{"formula": "rhombohedral GeSiCSn", "sg": "R3m", "case": "Bi-on-Ge substitution (3-fold site), 1 out of 8", "xc": "PBEsol", "remark": "doubtful: it includes the strain energy of another functional's geometry", "substitutional energy [eV]": 1.49}